Formula, Symmetry, Theory, Heat of formation [eV atom⁻¹]
ScMg3Zn4, I4/mmm, DFT-r2SCAN, -0.18